First-principles data

Crystal & Symmetry & Theory & Energy above hull [meV/atom] & Density [g/cm³] & Formation energy with spin-orbit coupling [eV/atom] \\
\hline
RaCoP2O7 & P-1 & r2SCAN+U & 0.0 & 5.05 & -2.619 \\